silicon, C–Ga defect pair (C_i–Ga_Si), charge 0, spin 1/2, about C2v symmetry, nucleus: Ga with 1 C at 1.92 Å and 2 Si at 2.32 Å, part of the defect, 1.92 Å from the atom with the most spin
functional: DD-PBE0 on HSE06 geometries
remark: the isotropic part lacks core polarization
A_iso(⁶⁹Ga): -80.6 MHz
anisotropic part (A∥ − a_iso)/2 of the ⁶⁹Ga hyperfine interaction: 1.18 MHz

wurtzite GaN in P63mc, vacancy of N, charge 0, spin 1/2, about Cs symmetry, nucleus: Ga with 4 N at 1.94 to 1.95 Å, 5.57 Å from the atom with the most spin, mean of 4 alike
functional: PBEsol on HSE06 geometries
remark: the isotropic part lacks core polarization
A_iso(⁶⁹Ga): 66.5 MHz
anisotropic part (A∥ − a_iso)/2 of the ⁶⁹Ga hyperfine interaction: 1.87 MHz

InGaZnO4 in P2/m, Li on Zn's site next to N on O's site, Ga and Zn ordered in rows, charge -1, spin 1/2, on the O site with 2 Ga and 2 Zn at a mean 2.03 Å, about Cs symmetry, nucleus: Ga with 4 O at 1.88 to 2.09 Å and 1 N at 1.90 Å, 1.9 Å from the atom with the most spin, mean of 2 alike
functional: HSE06
remark: the isotropic part lacks core polarization
A_iso(⁶⁹Ga): -133 MHz
anisotropic part (A∥ − a_iso)/2 of the ⁶⁹Ga hyperfine interaction: 1.48 MHz

gallium arsenide, H–vacancy defect pair (H_i–Va_Ga), charge 0, spin 1, about Cs symmetry, nucleus: Ga with 4 As at 2.44 to 2.47 Å, 2.44 Å from the atom with the most spin, mean of 2 alike
functional: HSE06
remark: the ground state is unsure; the isotropic part lacks core polarization
A_iso(⁶⁹Ga): -27.8 MHz
anisotropic part (A∥ − a_iso)/2 of the ⁶⁹Ga hyperfine interaction: 1.72 MHz

quartz (silica) in P3_221, P–Ga defect pair (P_Si–Ga_Si), charge -1, spin 1/2, about C1 symmetry, nucleus: Ga with 4 O at 1.79 to 1.83 Å, part of the defect, 3.14 Å from the atom with the most spin
functional: DD-PBE0 on HSE06 geometries
remark: this charge is never the stable one; the isotropic part lacks core polarization
A_iso(⁶⁹Ga): -4.99 MHz
anisotropic part (A∥ − a_iso)/2 of the ⁶⁹Ga hyperfine interaction: 0.27 MHz

beta-gallium(III) oxide, N in an interstitial position (N_i), charge +2, spin 1/2, about C1 symmetry, nucleus: Ga with 6 O at 1.91 to 2.17 Å, 3.28 Å from the atom with the most spin
functional: PBEsol on HSE06 geometries
remark: the isotropic part lacks core polarization
A_iso(⁶⁹Ga): 54.3 MHz
anisotropic part (A∥ − a_iso)/2 of the ⁶⁹Ga hyperfine interaction: 4.04 MHz

zinc-blende GaP in F-43m, vacancy of P, charge +2, spin 1/2, about C3v symmetry, nucleus: Ga with 3 P at 2.31 Å, 4.32 Å from the atom with the most spin
functional: PBEsol on HSE06 geometries
remark: this charge is never the stable one; the isotropic part lacks core polarization
A_iso(⁶⁹Ga): 23.4 MHz
anisotropic part (A∥ − a_iso)/2 of the ⁶⁹Ga hyperfine interaction: 23.2 MHz